## reaction TiCpCl3(g) + 7 SiH3Cl(g) → TiSi2(s) + 5 SiCl2(g) + 5/2 C2H2(g) + 21/2 H2(g)
r²SCAN+rVV10//rev-vdW-DF2 results
remark: this method missed its lab check, putting depositions too far uphill
reaction energy (electronic): 14.63 eV
free energy change of the reaction at 200 °C, 1 bar of each gas: 7.56 eV
free energy change of the reaction at 300 °C, 1 bar of each gas: 6.26 eV
free energy change of the reaction at 400 °C, 1 bar of each gas: 4.94 eV

## reaction Rh(C2H4)2Cp(g) + 49/6 O3(g) → Rh(s) + 9 CO2(g) + 13/2 H2O(g)
r²SCAN+rVV10//rev-vdW-DF2 results
remark: this method missed its lab check, putting depositions too far uphill
reaction energy (electronic): -66.19 eV
free energy change of the reaction at 200 °C, 1 bar of each gas: -69.90 eV
free energy change of the reaction at 300 °C, 1 bar of each gas: -70.76 eV
free energy change of the reaction at 400 °C, 1 bar of each gas: -71.60 eV

## reaction ScCp2Cl(g) + 1/2 Si2H6(g) → ScSi(s) + 2 CpH(g) + HCl(g)
r²SCAN+rVV10//rev-vdW-DF2 results
remark: this method missed its lab check, putting depositions too far uphill
reaction energy (electronic): 2.66 eV
free energy change of the reaction at 200 °C, 1 bar of each gas: 1.75 eV
free energy change of the reaction at 300 °C, 1 bar of each gas: 1.55 eV
free energy change of the reaction at 400 °C, 1 bar of each gas: 1.36 eV

## the reaction Mo(C6H6)2(g) + 8 O3(g) → Mo(s) + 12 CO2(g) + 6 H2(g)
optB88-vdW//rev-vdW-DF2 results
remark: this method missed its lab check, putting depositions too far uphill
reaction energy (electronic): -59.82 eV
free energy change of the reaction at 200 °C, 1 bar of each gas: -66.01 eV
free energy change of the reaction at 300 °C, 1 bar of each gas: -67.16 eV
free energy change of the reaction at 400 °C, 1 bar of each gas: -68.33 eV

## reaction Cu(hfac)2(g) → Cu(s) + 11/2 C(s) + 5/2 CF4(g) + 2 CO2(g) + 2 HF(g), hfac: hexafluoroacetylacetonate
rev-vdW-DF2 results
remark: this method missed its lab check, putting depositions too far uphill
reaction energy (electronic): -4.89 eV
free energy change of the reaction at 200 °C, 1 bar of each gas: -8.80 eV
free energy change of the reaction at 300 °C, 1 bar of each gas: -9.55 eV
free energy change of the reaction at 400 °C, 1 bar of each gas: -10.29 eV

## the reaction Co(CO)4(g) + 2 SiH3Cl(g) → CoSi(s) + SiCl2(g) + 4 CO(g) + 3 H2(g)
RPBE//rev-vdW-DF2 results
remark: this method missed its lab check, putting depositions too far uphill
reaction energy (electronic): 2.37 eV
free energy change of the reaction at 200 °C, 1 bar of each gas: -0.90 eV
free energy change of the reaction at 300 °C, 1 bar of each gas: -1.51 eV
free energy change of the reaction at 400 °C, 1 bar of each gas: -2.12 eV

## reaction Cu(dmap)2(g) + 3 AlH(CH3)2(g) → CuAl(s) + 2 Al(CH3)3(g) + 2 Hdmap(g) + 1/2 H2(g), Hdmap: 1-dimethylamino-2-propanol, dmap: 1-dimethylamino-2-propoxide
optB88-vdW//rev-vdW-DF2 results
remark: this method missed its lab check, putting depositions too far uphill
reaction energy (electronic): -2.96 eV
free energy change of the reaction at 200 °C, 1 bar of each gas: -3.01 eV
free energy change of the reaction at 300 °C, 1 bar of each gas: -3.07 eV
free energy change of the reaction at 400 °C, 1 bar of each gas: -3.13 eV

## the reaction Ru(EtCp)2(g) + AlH3(N(CH3)3)(g) → RuAl(s) + 23/18 EtCpH(g) + 1/18 N(CH3)3(g) + 17/18 CH3NCH2(g) + 3 C2H4(g), EtCpH: 1-ethylcyclopentadiene
rev-vdW-DF2 results
remark: this method missed its lab check, putting depositions too far uphill
reaction energy (electronic): 1.24 eV
free energy change of the reaction at 200 °C, 1 bar of each gas: -1.57 eV
free energy change of the reaction at 300 °C, 1 bar of each gas: -2.14 eV
free energy change of the reaction at 400 °C, 1 bar of each gas: -2.70 eV

## MoSi$_{2}$(s) formation via MoI$_{4}$(g) + 4 SiH$_{3}$Cl(g) → MoSi$_{2}$(s) + 2 SiCl$_{2}$(g) + 6 H$_{2}$(g) + 2 I2(g)
r²SCAN+rVV10//rev-vdW-DF2 results
remark: this method missed its lab check, putting depositions too far uphill
reaction energy (electronic): 3.04 eV
free energy change of the reaction at 200 °C, 1 bar of each gas: 0.15 eV
free energy change of the reaction at 300 °C, 1 bar of each gas: -0.38 eV
free energy change of the reaction at 400 °C, 1 bar of each gas: -0.92 eV

## reaction Ru(cymene)(chd)(g) + 43/3 O3(g) → Ru(s) + 16 CO2(g) + 11 H2O(g), chd: 1,3-cyclohexadiene, cymene: p-cymene
RPBE//rev-vdW-DF2 results
remark: this method missed its lab check, putting depositions too far uphill
reaction energy (electronic): -108.77 eV
free energy change of the reaction at 200 °C, 1 bar of each gas: -116.14 eV
free energy change of the reaction at 300 °C, 1 bar of each gas: -117.79 eV
free energy change of the reaction at 400 °C, 1 bar of each gas: -119.42 eV

## the reaction Ir(C2H4)2(acac)(g) + N2H4(g) → Ir(s) + 5/2 C2H4(g) + 2 HCN(g) + 2 CO(g) + 7/2 H2(g), acac: acetylacetonate
rev-vdW-DF2 results
remark: this method missed its lab check, putting depositions too far uphill
reaction energy (electronic): 5.40 eV
free energy change of the reaction at 200 °C, 1 bar of each gas: -1.35 eV
free energy change of the reaction at 300 °C, 1 bar of each gas: -2.52 eV
free energy change of the reaction at 400 °C, 1 bar of each gas: -3.68 eV

## reaction CoCp(CO)2(g) + 5/14 (CH3)3CNH2(g) → Co(s) + 15/14 CpH(g) + 5/14 CH3C(CH2)NH2(g) + 2 CO(g)
optB88-vdW//rev-vdW-DF2 results
remark: this method missed its lab check, putting depositions too far uphill
reaction energy (electronic): 2.32 eV
free energy change of the reaction at 200 °C, 1 bar of each gas: 0.66 eV
free energy change of the reaction at 300 °C, 1 bar of each gas: 0.35 eV
free energy change of the reaction at 400 °C, 1 bar of each gas: 0.05 eV